At the r2SCAN level, an Al dopant on a Zr site complexed with the H interstitial in ordered Hf₀.₅Zr₀.₅O₂ [Pc, #7] (total magnetization (μB): 1 for q = -1, 0 for q = -2, metastable minimum for q = -2) (remark: one charge is never the lowest (negative U); one charge would lose its carrier to a band; from an extrapolated curve; such barriers missed their lab check, and real ones can be far lower) shows a Marcus capture barrier (electron capture at charge -1) of 0.28 eV.

At the r2SCAN level, Zr on Si's site next to interstitial O in α-quartz SiO2 [P3221] (net spin 1 μB at charge -1 and 0 μB at charge -2, in a metastable form at charge -2) (remark: other motions may carry the capture; the carrier changes its orbital on the way; one vibration describes it poorly; such barriers missed their lab check, and real ones can be far lower) shows a Marcus capture barrier (hole capture at charge -2) of 0.34 eV.

According to HSE06, a Si dopant on a Hf site complexed with a vacant O site in monoclinic hafnium oxide [P2₁/c, #14] (O site, CN = 3 (Hf), d_avg = 2.08 Å, M = 0 μB (q = 0), 1 μB (q = -1)) (remark: one vibration describes it poorly; the host also self-traps holes; from an extrapolated curve; such barriers missed their lab check, and real ones can be far lower) has a Marcus capture barrier (hole capture at charge -1) of 1.90 eV.